PBEsol+D3(BJ) gives the (1 0 0) facet of AlSb [P4$_2$/mnm] (11.2 Å thick) (remark: doubtful: it includes the strain energy of another functional's geometry) a surface energy of 0.6 J/m².